Ti3Sb on Si(111) was studied in r2SCAN with HSE06 band edges (remark: this method failed its lab check), where its Schottky barrier height for electrons equals 0.18 eV and its Schottky barrier height for holes equals 0.94 eV.

monoclinic MoO$_2$ (010) deposited on monoclinic Ga$_2$O$_3$ (100) was studied in r2SCAN+rVV10 with HSE06 band edges (remark: this method failed a lab check: a barrier's change between two metals on one substrate), where its Schottky barrier height for electrons equals 2.48 eV and its Schottky barrier height for holes equals 1.69 eV.